Computed values

Crystal & Space group & System & Method & Remark & Result \\
\hline
U2TlSe6 & Immm & +1.2% biaxial strain in the (001) plane & DFT (PBEsol) & doubtful: the k-mesh, or the interpolation on it, may be too coarse & magnetic moment 0.4 μB per atom \\
MgIn2HfO6 & R-3 & - & PET-MAD-S 1.6 (machine-learned potential) & - & volume 12 Å³ per atom \\
W2Ru5Co & Amm2 & - & r2SCAN+rVV10 & - & volume 14 Å³ per atom \\
ordered Mg0.5Cd0.5Se0.5Te0.5 & R3m & (10-10) plane strained biaxially by +1% & GW (G0W0@r2SCAN) & - & computed smallest direct gap 2.053 eV \\
cubic double perovskite Sr2AlNbO6 & - & - & AM05 & doubtful & hole mass (harmonic mean over directions) 1.138 m_e \\
Y5AgSe8 & I-4 & - & hybrid DFT (HSE06) & - & electron effective mass 0.90 electron masses \\
Mg3HgTeSe3 & Ima2 & - & PET-OMat-S (machine-learned potential) & - & volume 30 Å³ per atom \\
SrNiSn3 & I4mm & - & hybrid DFT (HSE06) & - & density of states within about 0.2 eV of the Fermi level 0.267 states/eV per atom \\